{"compound": "Nb4W3", "space_group": "No. 166", "system": "(0001) facet, 13.0 Å thin film", "method": "DFT-PBEsol", "density of electronic states g(E) within roughly 0.2 eV on either side of the Fermi level [states/eV per atom]": 0.790}
{"compound": "ZrNb2CN2", "space_group": "No. 164", "system": "(10-10) facet, 8.2 Å thin film", "method": "optB88-vdW", "density of electronic states g(E) within roughly 0.2 eV on either side of the Fermi level [states/eV per atom]": 0.385}
{"compound": "Zr2InAl", "space_group": "P4/mmm", "system": "(110) surface, 8.6 Å film", "method": "HISS", "density of electronic states g(E) within roughly 0.2 eV on either side of the Fermi level [states/eV per atom]": 0.613}
{"compound": "PdAl", "system": "slab cut parallel to the (110) plane, thickness ~10 Å, Ga replacing the outermost Al atoms", "method": "DFT-r2SCAN", "remark": "doubtful", "density of electronic states g(E) within roughly 0.2 eV on either side of the Fermi level [states/eV per atom]": 0.415}